cubic TiN(100)/monoclinic La₂SiO₅(010) junction by r2SCAN+rVV10 (remark: this method failed a lab check: work of separation) → work of separation (WoS) 1.03 J m-2
trigonal Li₂CeN₂(0001)/rhombohedral Tl₂O(0001) junction by r2SCAN+rVV10 → work of separation (WoS) 0.446 J m-2, shortest interatomic distance across the interface 3.22 Å, interface dipole barrier -1.39 eV
cubic ZrC(100)/hexagonal PbI₂(0001) [4H polytype] junction by r2SCAN+rVV10 (remark: this method failed a lab check: work of separation) → work of separation (WoS) 0.320 J m-2
cubic NaH(100)/cubic KCl(100) junction by r2SCAN+rVV10 → work of separation (WoS) 0.191 J m-2, shortest interatomic distance across the interface 2.97 Å, interface dipole barrier 0.386 eV
TaN(10-10) (P-6m2)/orthorhombic YAlO₃(100) junction by r2SCAN+rVV10 (remark: this method failed a lab check: work of separation) → work of separation (WoS) 1.35 J m-2
orthorhombic Sb₂Se₃(100)/cubic GaP(100) junction by r2SCAN+rVV10 → work of separation (WoS) 0.365 J m-2, shortest interatomic distance across the interface 2.70 Å, interface dipole barrier -0.571 eV
Fd-3m LaRh2(100) on Pm-3m SrHg(110), fit 4 by r2SCAN+rVV10 → work of separation (WoS) 2.01 J m-2, shortest interatomic distance across the interface 2.68 Å, work function difference (film minus the substrate) 0.938 eV
cubic AcH₂(110)/cubic Au(110) junction by r2SCAN+rVV10 → work of separation (WoS) 2.19 J m-2, shortest interatomic distance across the interface 1.89 Å, work function difference (film minus the substrate) -3.17 eV